Calculated properties

Task: estimate the result of a mean-field microkinetic model on r²SCAN+rVV10//rev-vdW-DF2 (worse than guessing on published processes) for thermal ALD of ScSi on Sc/Si-terminated ScSi(010) (axes c < a < b) from ScCp3, then SiH2I2 (doses: 10 Pa for 2 s then 100 Pa for 10 s, with 5 s purges) (remark: this model missed its lab check; the model has no silicide that is richer in Si; the precursor already loosens a ligand as it lands; the model has no sink for the precursor's carbon, so any that stays limits growth; some by-products' volatility is assumed; no growth of ScSi, with solid SiC favoured; that may be false, as this functional puts deposition too far uphill).
Answer: net Sc growth per cycle (200 °C) 0.00 atoms/nm², net Sc growth per cycle (300 °C) 0.00 atoms/nm² and net Sc growth per cycle (400 °C) 0.00 atoms/nm²

Q: What does r²SCAN give for Cr interstitial in hydrogenated amorphous silicon nitride (a-SiN:H, 20 at.% H) (charge +1, mean over cells' lowest sites) (remark: this method missed its lab check; the glass is a bond-switching model; the guest binds to a flaw of the glass in some cells)?
A: The distance from Cr to its nearest atom is 1.75 Å.

Task: estimate the r²SCAN result for an O atom (bonded to 2 Ga and 2 Zn; 3.07 Å from the defect) at an O vacancy holding one H (charge -1; as H on metal; the missing O was bonded to 2 Ga and 1 Zn; nearest metals Ga at 1.7 Å, Zn at 1.9 Å, Ga at 2.5 Å, Zn at 3.2 Å and Ga at 3.3 Å) in amorphous In-Ga-Zn oxide (In:Ga:Zn = 1:3:6) (remark: not checked against measurements; a learned potential made the glass; it may ionize in a larger cell; metals trap two of the electrons, and in HSE06 such forms are almost never as stable as charge +1; without the cell's charged background, about 0.2 eV higher per unit of positive charge; with the core hole its sign may differ).
Answer: initial-state O 1s binding-energy shift (relative to its element's mean in the defect-free film) 1.04 eV and initial-state O 1s binding-energy shift (relative to the same atom without the defect) -0.11 eV

Task: estimate the ωB97M-V/C-PCM//B3LYP-D4 result for the aqueous cleavage of the Si-N bond of Si(NHSiH3)(OH)2-NHSiH3 (a cluster model of silicon nitride) by HF2⁻ (3 further explicit waters, etchant at 1 mol/L, associative path) (remark: this method missed its lab check).
Answer: Gibbs energy of the first transition state relative to the separated reactants (Si-F forms, 25 °C) 56.6 kJ/mol, Gibbs energy of the first intermediate relative to the separated reactants (adduct, 25 °C) 25.8 kJ/mol, Gibbs energy of the second transition state relative to the separated reactants (2 H transfers, 25 °C) 61.8 kJ/mol, Gibbs energy of the second intermediate relative to the separated reactants (adduct, 25 °C) 12.8 kJ/mol and Gibbs energy of the third intermediate relative to the separated reactants (adduct, 25 °C) 11.7 kJ/mol